Compound & Symmetry & Case & Theory & Result \\
\hline
tetragonal Al4Cu4MoV3 & I4mm, tetragonal & - & vdW-DF-cx & DOS within ~0.4 eV of E_F 0.500 states/eV per atom \\
orthorhombic Pt3Ni3Cr2 & Fmmm, orthorhombic & - & v2-sregTM & DOS within ~0.4 eV of E_F 1.111 states/eV per atom; spin polarization P close to the Fermi level 66.81 %; max. atomic spin moment m_s 2.753 μ_B \\
orthorhombic Pt2VHf & Imma, orthorhombic & - & AM05 & DOS within ~0.4 eV of E_F 0.746 states/eV per atom \\
monoclinic VNbHf4C6 & C2/m, monoclinic & - & DFT-r2SCAN & DOS within ~0.4 eV of E_F 0.285 states/eV per atom \\
ZrTiB4 & P6/mmm & 2 + 2 superlattice & HISS & DOS within ~0.4 eV of E_F 0.094 states/eV per atom \\
tetragonal Zr2CO & P4mm, tetragonal & - & DFT-HSE06 & DOS within ~0.4 eV of E_F 0.261 states/eV per atom \\
orthorhombic Au4Nb & Fmmm, orthorhombic & - & DFT-r2SCAN & DOS within ~0.4 eV of E_F 0.483 states/eV per atom; maximum zone-centre phonon frequency ω_max of the modelled cell 202.8 cm⁻¹ \\
monoclinic PdBa4P & P2/m, monoclinic & - & DFT-r2SCAN & DOS within ~0.4 eV of E_F 0.681 states/eV per atom \\
tetragonal Fe4TiS4 & I4/m, tetragonal & - & DFT (LDA) & DOS within ~0.4 eV of E_F 0.946 states/eV per atom; spin polarization P close to the Fermi level -33.81 %; max. atomic spin moment m_s 2.584 μ_B \\
tetragonal Sn2TiZr5 & I4/mmm, tetragonal & - & GAM & DOS within ~0.4 eV of E_F 1.331 states/eV per atom \\
hexagonal Ga2Sb & P6_3/mmc, hexagonal & - & rSCAN & DOS within ~0.4 eV of E_F 0.331 states/eV per atom \\
trigonal Sn2CGe & P3m1, trigonal & - & r²SCAN+SOC & DOS within ~0.4 eV of E_F 0.160 states/eV per atom \\
orthorhombic Pt4MoV & Pmmm, orthorhombic & - & GAM & DOS within ~0.4 eV of E_F 0.728 states/eV per atom \\
orthorhombic Co2NbW6Ta3 & Immm, orthorhombic & - & rVV10 & DOS within ~0.4 eV of E_F 0.770 states/eV per atom; spin polarization P close to the Fermi level 2.16 %; max. atomic spin moment m_s 1.188 μ_B \\
tetragonal PtPd2Fe & P4/mmm, tetragonal & - & DFT-r2SCAN & DOS within ~0.4 eV of E_F 0.716 states/eV per atom; spin polarization P close to the Fermi level -39.92 %; maximum zone-centre phonon frequency ω_max of the modelled cell 249.0 cm⁻¹; max. atomic spin moment m_s 3.575 μ_B; mixing enthalpy with respect to Pm-3m FePt3 and Pm-3m FePd3 -11.33 meV atom⁻¹ \\
monoclinic PbSnC3Si3 & Pm, monoclinic & - & SOGGA & DOS within ~0.4 eV of E_F 0.263 states/eV per atom \\
trigonal VNb5C6 & P-3m1, trigonal & - & DFT-HSE06 & DOS within ~0.4 eV of E_F 0.321 states/eV per atom \\
orthorhombic Pd2Nb3Hf3 & Immm, orthorhombic & - & DFT-PBEsol & DOS within ~0.4 eV of E_F 0.899 states/eV per atom; VRH shear modulus G 34.33 GPa; isotropic Young's modulus in the Voigt–Reuss–Hill (VRH) scheme 95.96 GPa; maximum zone-centre phonon frequency ω_max of the modelled cell 214.2 cm⁻¹; isotropic Poisson ratio (VRH) 0.398; v_L (polycrystal) 4.138 km s⁻¹ \\
cubic GaInCa6O2 & Fm-3m, cubic & - & optB88-vdW & DOS within ~0.4 eV of E_F 0.571 states/eV per atom; maximum zone-centre phonon frequency ω_max of the modelled cell 336.4 cm⁻¹ \\
trigonal Hg4SiGe3Te4 & P3m1, trigonal & biaxial ε_∥ = -0.75%, (0001) plane & r²SCAN+SOC & DOS within ~0.4 eV of E_F 0.242 states/eV per atom; strain energy per atom 0.428 meV atom⁻¹; average in-plane normal stress (+ tensile, − compressive) -0.224 GPa \\
orthorhombic InAl2Y6Mg3 & Immm, orthorhombic & - & DFT-r2SCAN & DOS within ~0.4 eV of E_F 0.574 states/eV per atom \\
Sc6Sn2SiTe3 & C2/m & at 0.5 GPa & DFT-HSE06 & DOS within ~0.4 eV of E_F 0.165 states/eV per atom \\
orthorhombic AlGa2Sb3 & F222, orthorhombic & - & DFT-PBEsol & DOS within ~0.4 eV of E_F 0.397 states/eV per atom \\
orthorhombic Zr2SeS & Imma, orthorhombic & - & DFT-HSE06 & DOS within ~0.4 eV of E_F 0.470 states/eV per atom; maximum zone-centre phonon frequency ω_max of the modelled cell 292.7 cm⁻¹ \\